First-principles data

Calculations on trigonal Ba6Pd2Zn (P-31m, no. 162) with MACE-MPA-0 (machine-learned potential) yield a wavenumber of the lowest-lying optical phonon at the Brillouin zone centre (negative if imaginary) of 37.02 cm^-1.
With PBEsol, we obtain for Zr6Ga2Al (P-62m) a wavenumber of the lowest-lying optical phonon at the Brillouin zone centre (negative if imaginary) of 90.23 cm^-1.